When the reaction Ru(EtCp)2 → C14H17Ru* + H* (by C-H scission; Ru(EtCp)2 = bis(ethylcyclopentadienyl)ruthenium) at a full inhibitor layer of 1,2,4-triazole (bound by triazole → C2H3N3*; 3.8 per nm²), less one molecule per cell, on bare Ru(0001) (1.57 nm² cell) is calculated with r2SCAN+rVV10, the reacting C-H distance at the transition state is 1.49 Å, the reacting H-Ru distance at the transition state is 1.67 Å and the reacting C-Ru distance at the transition state is 2.69 Å.

We ran r2SCAN+rVV10 on tetragonal (P42/nmc) ZrO2 (clamped to the polar phase's (101) plane at -3% biaxial strain, in its own lowest orientation) and found that its effective coordination number of Zr is 6.6, its mean bond length of Zr is 2.133 Å, its effective coordination number of O is 3.3 and its mean bond length of O is 2.133 Å.

We ran harmonic transition-state theory on r2SCAN+rVV10//rev-vdW-DF2 on the reaction Co(tmeda)Cl2* + SiCl3* → Co(tmeda)Cl* + SiCl4* on Co/Si-terminated CoSi(100) (tmeda: tetramethylethylenediamine) (remark: the same calculation in rev-vdW-DF2 missed its lab check on barriers; the saddle has no imaginary mode on a rigid slab; the energy of spin polarization is rev-vdW-DF2's; may be too high, as its change with spin is borrowed; the barrier may be far too high, as the path may not begin at the reactant's lowest pose; the slab's lower magnetic state isn't used) and found that its log10 of the backward rate constant in s⁻¹ (300 °C, per site at unit coverages) is 6.4.

When an O atom (bonded to 3 Ga at 1.84 to 2.07 Å) in In-Ga-O in the amorphous phase (In:Ga at. ratio 1:5) (defect-free, quenched sample 1) is calculated with r²SCAN (remark: such values missed their lab check; a learned potential made the glass), the quadrupole coupling C_Q of ¹⁷O is -3.85 MHz and the field-gradient asymmetry η is 0.69.